compound	symmetry	case	theory	remark	result
amorphous Ga-Zn oxide (Ga:Zn = 5:1)	-	O atom (bonded to 2 Ga and 1 Zn; 3.89 Å from the defect) at interstitial H (charge -1; as H on metal; nearest metals Ga at 1.6 Å, Ga at 2.1 Å, Ga at 2.5 Å, Ga at 3.0 Å and Ga at 3.7 Å)	r2SCAN	not checked against measurements; a learned potential made the glass; usually not the lowest form at this charge; includes a lasting rearrangement of the glass; without the cell's charged background, about 0.2 eV higher per unit of positive charge; with the core hole its sign may differ	initial-state O 1s core-level binding energy shift relative to the O average in the defect-free film -0.43 eV; initial-state oxygen 1s core-electron binding energy minus that of the same atom without the defect -0.42 eV
β-ZrF4(100) with one added ZrF4 unit	-	ligand transfer F* + SiCl3(CH3) → Cl* + SiFCl2(CH3), which hands Cl to the added Zr atom (originally bonded to 6 F), 1.54 nm² cell	HSE06-D3(BJ)//r²SCAN+rVV10	r2SCAN+rVV10 missed its lab check on barriers	activation barrier relative to the adsorbed state 0.71 eV; TS energy relative to separated reactants 0.11 eV; energy barrier of the back reaction from the adsorbed products 0.91 eV; max_(i<j) (Ej − Ei) along the reaction path, including desorption 0.74 eV
β-PbF2(111)	-	top Pb atom (originally bonded to 7 F) carrying 2 PMe3, 1.35 nm² cell	r²SCAN+rVV10	a state may be metastable; crowded by its periodic images	Bader charge on Pb 1.24 e; net Bader charge of all ligands 0.38 e; displacement of the Pb atom away from the surface 3.18 Å; shortest lead–surface bond length 2.27 Å; residual coordination number of the Pb atom to the surface 1
rhodium monosilicide	Pnma, no. 62	Ar at a vacancy trap on the Rh sublattice	r²SCAN+rVV10 on rescaled r²SCAN geometries	not checked against measurements; the small cell strains the interstitial, raising its energy	log10 of the vacancy concentration per host atom required to trap 50% of the Ar at 100 °C -51.1; log10 of the vacancy concentration per host atom required to trap 50% of the Ar at 400 °C -28.5; log10 of the vacancy concentration per host atom required to trap 50% of the Ar at 800 °C -18.0
AbC BcA parallel bilayer, CdI₂-type ZnBr₂ on SnS₂	-	site letters run upward, cations lowercase and anions uppercase, layers constrained to equal in-plane lattice constants	HSE06 on r²SCAN+rVV10 geometries	not checked against measurements	calculated electronic band gap 2.46 eV
zinc blende GaN with Be on 25% of the cation sites and Si on 25% of the cation sites	-	stress-free, one quasi-random Ga24Be12Si12N48 cell	HSE06 on r²SCAN+rVV10 geometries	this method missed its lab check	calculated electronic band gap (counting any defect levels) 4.09 eV
iridium(IV) oxide	P4₂/mnm, no. 136	Heᵢ migration	r2SCAN	not checked against measurements	[001] migration barrier ΔE_mig without zero-point vibrational energy (ZPVE) 0.07 eV; ZPE-corrected diffusion barrier along [001] 0.06 eV
moly disilicide	I4/mmm, no. 139	cobalt substitutional on silicon (CoSi), chemical potentials bounded by the elemental phases or spontaneous vacancy formation, competing compounds not considered	RPBE on r²SCAN geometries	not checked against measurements; may not be converged with the cell's size	solution energy of Co under Mo-rich conditions, relative to bulk Co 1.26 eV; solution energy of Co under Si-rich conditions, relative to bulk Co 1.95 eV
4H-carborundum	-	fluorine–oxygen defect pair (Fᵢ–O_C), 4H polytype, charge 0, Cs symmetry, local vibrational mode: the only one, an asymmetric Si-O-Si stretch	r2SCAN	may depend on the cell's size and k-points	mode kinetic energy fraction on the defect O 0.74; fraction of the mode's kinetic energy on a Si atom 1.63 Å from the defect's O atom (larger fraction of 2 such atoms) 0.09; lower of the kinetic energy distribution (KED) fractions for the 2 silicon atoms 1.63 Å from the defect's oxygen 0.09; polar angle θ of the displacement relative to c (defect O) 90 deg
zinc- and zirconium-codoped wurtzite AlN, with 16.7% and 16.7% of cation sites occupied, respectively	-	uniform switching path through layered-hexagonal, (0001) film, ε_biax = -2%, one quasirandom Al₃₂Zn₈Zr₈N₄₈ cell	LDA	the same calculation in r2SCAN+rVV10 missed its lab check; real films switch at far lower fields	Ec,int from the path's maximum slope, forward direction 35.0 MV/cm; homogeneous-switching coercive field from the path's steepest slope, backward 34.9 MV/cm
β-Si₃N₄(0001), bare and reconstructed	-	one impact of a neutral 15 eV Ar atom, perpendicular impact, aimed 1.78 Å laterally from a N atom lying 0.8 Å beneath the top and 0.46 Å from a Si atom 1.9 Å beneath the top, 0 K slab	r²SCAN molecular dynamics	not checked against measurements; one trajectory, not a mean	KE of reflected Ar 4.18 eV; kinetic energy of reflected argon normalised to its impact energy (E/E0) 27.8 %; outgoing angle of the reflected argon atom with respect to the surface normal 13 deg; angle between the incident and final velocities of the scattered Ar 167 deg
α-cristobalite SiO₂(101) slab bearing 4.9 single silanols (≡Si-OH) per square nanometer of surface	-	band of the antisymmetric C-H stretch of CH3 bonded to Al (2 modes per cell) at the reacting site after the step O-SiMe3* + AlMe2(OiPr) → O-AlMe(OiPr)* + SiMe4 (earlier: SiMe3(NMe2) binds at O-H and loses NMe2 as HNMe2), 1.6 nm² surface cell	r²SCAN+rVV10	such values missed their lab check in r2SCAN+rVV10; the product may have lower forms	lowest harmonic frequency in the band 3073 cm^-1; harmonic wavenumber of the highest mode in the band 3082 cm^-1; harmonic vibrational frequency for an electric field normal to the surface 3074 cm^-1; harmonic IR band position for light polarized parallel to the surface 3079 cm^-1
Ge–O bond cleavage in Ge(OH)₃-OGe(OH)₃ (a cluster model of GeO₂) by HF₂⁻ in aqueous solution	-	with 4 extra explicit water molecules and 1 M etchant, via an associative route	LC-ωPBE-D3(BJ)/SMD//B3LYP-D4	this method missed its lab check	free energy of activation ΔG_act (25 °C, max. rise from reactants or any prior minimum) 26.8 kJ/mol; per-bond log10 TST rate (rate in s⁻¹) for 1 M etchant at T = 25 °C 8.1
bare monoclinic HfO2(001)	-	S atom (bonded to 6 F) of intact adsorbed SF6, coverage 0.95 per nm²	r²SCAN+rVV10	the surface is metastable, as it has a lower form	minimum bond distance r_min(S–F) 1.56 Å; maximum bond distance r_max(S–F) 1.64 Å; height above the topmost non-hydrogen atom of the adsorbate-free surface 2.6 Å
amorphous GaZnO_x (Ga/Zn = 2/1)	-	O atom (neighbours Ga at 1.84 Å (which has 4 O), Ga at 1.87 Å (4 O), Zn at 2.06 Å (2 O); 3.32 Å from the defect) at an O vacancy (charge 0; the missing O was bonded to 2 Ga and 2 Zn; nearest metals Zn at 1.6 Å, Zn at 1.6 Å, Ga at 1.9 Å, Ga at 2.5 Å and Ga at 3.5 Å), 1 eV line broadening, absolute energy scale set by the measured peak of ZnO	LAK with a full core hole on r²SCAN geometries	such values missed their lab check; a learned potential made the glass	X-ray absorption onset E_onset at the O K edge (0.25 Mb criterion) 532.32 eV; centroid energy of the O K-edge absorption spectrum between 528 and 548 eV 538.51 eV; X-ray absorption peak energy Ep (O K edge, 1st of 3 peaks) 533.7 eV; position of the 2nd of 3 oxygen K-edge absorption peaks 537.0 eV; O K-edge XANES peak position (peak 3 of 3) 544.7 eV
amorphous InZnO_x (In/Zn = 1/3)	-	Zn atom (bonded to 4 O; 3.16 Å from the defect) at an O vacancy with one H 2.5 Å away (charge -1; as H on metal; the missing O was bonded to 1 In and 3 Zn; the metals nearest to the vacant site are Zn at 1.5 Å, Zn at 1.7 Å, In at 2.1 Å, Zn at 2.1 Å and Zn at 3.1 Å)	HSE06 on r²SCAN geometries	such values missed their lab check; a learned potential made the glass; it may ionize in a larger cell; metals trap two of the electrons, and in HSE06 such forms are almost never as stable as charge +1; the sign means little, as η is near 1	nuclear quadrupole coupling constant C_Q of ⁶⁷Zn -15.8 MHz